DFT results

Crystal; Space group; Theory; net spin moment with SOC [μB per formula unit]
Ba3Sc2HfO9; No. 164; DFT (r2SCAN); 1.99
platinum trifluoride; No. 148; DFT (r2SCAN); 0.96
K2AcPu3O12; No. 12; r2SCAN+U; 2.81
AcB12H12; No. 159; DFT (r2SCAN); 0.96
NaHfCl14; No. 1; r2SCAN+rVV10; 1.00
Th2Pt3CuAl4; P-4m2; DFT (r2SCAN); 0.24
HfNi5; Cmmm; DFT (r2SCAN); 1.04
K6TaAs4; P63mc; r2SCAN+rVV10; 0.96
Nb12In3Sn; Pmmm; DFT (r2SCAN); 0.00
MgNbIrCu; F-43m; DFT (r2SCAN); 0.00
Th6OsCl15; Im-3m; r2SCAN+rVV10; 0.98
La8Ni2Ir; No. 12; DFT (r2SCAN); 0.88
Rb5ZnO2Te; No. 123; r2SCAN+rVV10; 0.84
Pu2Cl3F; No. 12; r2SCAN+rVV10; 11.72
Rb2PbPu3O12; No. 2; r2SCAN+U; 1.91
Y6Pt2S; No. 14; DFT (r2SCAN); 1.08